DFT results

HSE06 run on zinc-blende BN, S_N–O_N center, charge +1, spin 1/2, about Cs symmetry, nucleus: B with 4 N at 1.55 to 1.58 Å, 2.3 Å from the atom with the most spin, mean of 2 alike (remark: this charge is never the stable one) finished: ¹¹B quadrupolar coupling constant CQ = -0.36 MHz, EFG asymmetry parameter η = 0.28, Voronoi spin population of the atom = 0.024 electrons, atomic s spin population ρs (PAW sphere) = 0.002 electrons, Np↑ − Np↓ in the atom's PAW sphere = 0.004 electrons